DFT results

Formula, Space group, System, experiment, Functional, Result
trigonal FPTa, P3m1, +1% strain applied along the [1-100] axis, -, LDA, DOS near E_F (about ±0.2 eV) 0.636 states/eV per atom; mean magnitude of the group velocity on the Fermi surface 3.821 10⁵ m/s; strain energy 0.739 meV atom⁻¹; uniaxial normal stress (compression negative) 1.410 GPa
half-Heusler TiCoSb, F-43m, -2.4% uniaxial strain along [110], -, PBE0, computed E_g (direct) 3.139 eV
rock-salt PbTe, -, at 1 GPa, PbTe (Fm-3m) at ambient pressure: melting point = 917 °C (maximum melting point), GGA-PBEsol, T_m 1190 K
orthorhombic ordered Sn0.25Ge0.5Si0.25O2, Cmm2, "(001) biaxial strain, ε = -2%", -, rigid-ion Morse (force field), atomic volume 9 Å^3/atom
monoclinic HfMnPb2Si2, C2/m, -, -, GGA-PBEsol, E_f 0.2 eV per atom
L11 PdPt, -, at 3 GPa, -, GGA-PBEsol, DOS near E_F (about ±0.2 eV) 1.828 states/eV per atom; mean magnitude of the group velocity on the Fermi surface 3.543 10⁵ m/s
trigonal MgS2SeZn2, P3m1, -, -, GGA-PBE, electron effective mass 0.16 m_0
TiSiC2, R3m, +1.2% uniaxial strain along [0001], -, PET-OMAD-S (machine-learned potential), atomic volume 12 Å^3/atom